Simulation summary

| compound | space group | theory | conduction-band effective mass [m₀] |
|---|---|---|---|
| LiAgMnCl4 | Imma | r2SCAN+U | 0.43 |